At the r2SCAN molecular dynamics level, one impact of a neutral 15 eV He atom on pristine W(100) (0° incidence along the surface normal, b = 1.86 Å and b = 1.91 Å for two top-layer W atoms, Ts = 0 K) (remark: not checked against measurements; a longer run might end differently; one trajectory, not a mean) shows a relaxed depth of the He that stays (below the host's highest atom, negative above it) of -6.8 Å, a distance from the He that stays to the nearest W atom (after relaxing) of 6.99 Å and a number of the slab's bonds left broken (between the atoms that remain, after relaxing) of 0.00.